DFT results

Calculations on BaCaHf2O6 (P4/mmm) with r2SCAN meta-GGA yield a V/N of 14.1 Å³ per atom.